Calculated properties

ωB97M-V/C-PCM//B3LYP-D4 with no outer waters and a literature proton hydration energy gives the reaction [Ru(C$_6$H$_6$O$_7$)(H$_2$O)$_4$]⁺ ⇌ [Ru(C$_6$H$_5$O$_7$)(H$_2$O)$_3$] + H$_2$O + H⁺ in aqueous solution (ligand, in any protonation state: citrate) (remark: the same calculation in ωB97M-V/SMD missed its lab check) an ionisation constant pKa at 25 °C of -5.8.